First-principles data

Calculations on one Ir atom on free-standing monolayer h-BN with a six-atom hole (one ring) whose 6 rim atoms each carry one H with RPBE on r²SCAN+rVV10 geometries (remark: not checked against measurements; the top is a crossing of two electronic states; a trap on the path costs more to leave; assumes that the spin changes freely; leaving the opening costs more; this method shows no barrier at that structure) yield a barrier to pass through the sheet from where it lands of -0.21 eV.